## alpha-GeSe in Pnma
HSE06 results
theoretical band gap: 0.71 eV
measured: band gap = 1.08 eV (indirect)

## Ca1 Mg1 Sb1 in I4/mmm
r2SCAN+rVV10 results
volumetric mass density: 3.90 g/cc
energy above the convex hull of competing phases: 14 meV/atom
atomisation energy per atom: 3.15 eV per atom
N(EF): 0.21 per eV per atom

## Cd2 H2 O3 in P-3m1
r²SCAN results
Fröhlich energy-loss rate per hot electron: 7.711 eV/ps
Fröhlich phonon emission time of a hot electron: 6.3 fs
eff. mass of a hot conduction-band electron: 0.281 mₑ
inverse effective permittivity 1/ε(∞) − 1/ε(0) for cooling by polar phonon emission: 0.1525

## C15 LaNi2
PBEsol results
full-QHA αV/3 at room temperature (PBEsol): 15.6 ppm/K
proportion of the expansion from γ > 0 modes offset by γ < 0 modes at room temperature in PBEsol: 0.0 %

## AgScS2 in R-3m, element: Ag
PBEsol, harmonic results
lowest Γ-point optical phonon frequency (PBEsol, negative if imaginary): 45 cm^-1
GGA-PBEsol frequency of the top Gamma-point phonon excluding the LO shift: 289 cm^-1
PBEsol frequency of the softest cell-doubling mode (negative values denote imaginary modes): -44 cm^-1
PBEsol frequency of the most unstable phonon mode (negative, or 0 if no mode is unstable): -44 cm^-1
PBEsol highest phonon frequency ω_max: 342 cm^-1

## SrCa3N4 in Cm
r²SCAN results
theoretical smallest direct band-gap energy Eg,dir: 0.72 eV

## Ga1 Pd3 in I4/mcm
a learned potential, Reuss's bound at 300 K, on a structure that the potential relaxed and DFT didn't results
Reuss-averaged bulk modulus BR at room temperature (ML potential): 167.8 GPa

## Ga1 In2 Sb1 Se3 in P3m1
r2SCAN+rVV10 results
CBM effective mass: 0.11 mₑ

## CsLuF4 in Cmcm
r²SCAN results
volumetric mass density: 5.00 g/cc
energy above the convex hull of competing phases: 27 meV/atom
atomisation energy per atom: 5.33 eV per atom

## RbTi2N3 in P-3m1, gap: HSE06, wavelength: 589, thickness: 500
r2SCAN with independent particles and HSE06's gap, at long wavelengths results
independent-particle refractive index in the long-wavelength limit: 2.96
IPA birefringence Δn(0) in the static limit: 0.538

## beta-magnesium silver antimonide
r²SCAN results
formation enthalpy: -0.24 eV per atom

## layered perovskite strontium orthotitanate
DD-r2SCANH with spin-orbit coupling results
Eg^dir − Eg (DD-r2SCANH): 0.15 eV

## C4 Ta3 Zr1 in P4/mmm
isotropic Eliashberg theory in PBEsol results
superconducting Tc within the isotropic approximation to Eliashberg theory: 7.2 K

## P2 Sc1 Ta1 in P63/mmc
r²SCAN results
average volume per atom: 17.0 A^3/atom

## LiAuTe in F-43m
r2SCAN+rVV10 results
formation enthalpy: -0.58 eV per atom

## ordered Cs0.4Li0.6Br in C2/m
HSE06 results
theoretical band gap: 5.70 eV

## Br3 Ge1 Li1 in R3c
r²SCAN results
ε∞ (r2SCAN): 4.16

## Ge1 In2 O6 Zn1 in R3
a calculation of effective masses (r2SCAN on HSE06's structure, without spin-orbit coupling) results
average hole effective mass: 3.23 mₑ
electron density-of-states effective mass: 0.21 mₑ
minimum directional electron effective mass: 0.22 mₑ
effective electron mass mn* in the direction of largest mass: 0.22 mₑ
energy of the next band above the CBM at the same k-point, relative to the CBM: 3.95 eV
m*_DOS,h: 5.53 mₑ

## Ca4 Cd3 Pd1 in Im-3m
phonons alone in r2SCAN, at 300 K results
electronic mean free path ℓ at room temperature calculated with r²SCAN: 7.3 nm

## L10 PdZn in P4/mmm
r²SCAN results
electrical resistivity at 300 K: 3.9 μΩ-cm

## ZrBr2 in P63/mmc
r2SCAN+rVV10 results
magnetization M: 0.00 μB/atom

## Tl2CaHfS4 in C2/c
HSE06 results
theoretical band gap: 1.76 eV

## AgAlS2 in P3m1
HSE06 results
theoretical smallest direct band-gap energy Eg,dir: 2.94 eV
measured: AgAlS2 (chalcopyrite, I-42d): band gap = 3.13 eV

## Y-123 (Ba2YCu3O7) in Pmmm, wavelength: 633, thickness: 10
PBEsol results
b*: 4
chroma C*: 4
solar absorption efficiency of a flat surface: 63 %
light transmittance τv of a layer of thickness 10 nm under daylight illumination: 65 %
width of the photon-energy range with indefinite permittivity: 0.43 eV
absolute reflectance anisotropy between polarizations at 633 nm: 22 points